{"formula": "Ge dangling bond backed by two O and one Ge near the GeO₂/Ge(001) interface (model 2)", "case": "1.1 Å into the amorphous GeO2 from interface 1, total charge 0, reaction: Ge-H + H′2 → Ge-H′ + HH′", "xc": "HISS", "remark": "one path at one site in one model; not checked against measurements", "energy of the initial state relative to the neutral passivated site alone and H2 in the gas [eV]": 0.11, "energy of the transition state relative to the neutral passivated site alone and H2 in the gas [eV]": 3.08, "energy of the final state relative to the neutral passivated site alone and H2 in the gas [eV]": 0.55}
{"formula": "Ge dangling bond with two Ge and one Si back-bond near the SiO₂/Si₀.₂₅Ge₀.₇₅(001) interface, the Si₀.₂₅Ge₀.₇₅ relaxed", "case": "0.5 Å into the Si0.25Ge0.75 from interface 2, total charge 0, reaction: Ge-H + H′2 → Ge-H′ + HH′", "xc": "HSE06", "remark": "one path at one site in one model; this method missed its lab check", "energy of the initial state relative to the neutral passivated site alone and H2 in the gas [eV]": 0.07, "energy of the transition state relative to the neutral passivated site alone and H2 in the gas [eV]": 3.03, "energy of the final state relative to the neutral passivated site alone and H2 in the gas [eV]": 0.75}
{"formula": "SiO2 on Si0.75Ge0.25(110) strained to Si", "case": "Si dangling bond (backed by three Si, a centre of the Pb family) near the interface, 0.9 Å into the Si0.75Ge0.25 from interface 1, total charge 0, reaction: Si-H + H′2 → Si-H′ + HH′", "xc": "HISS", "remark": "one path at one site in one model; the same calculation in HSE06 missed its lab check", "energy of the initial state relative to the neutral passivated site alone and H2 in the gas [eV]": 0.08, "energy of the transition state relative to the neutral passivated site alone and H2 in the gas [eV]": 2.90, "energy of the final state relative to the neutral passivated site alone and H2 in the gas [eV]": 0.09}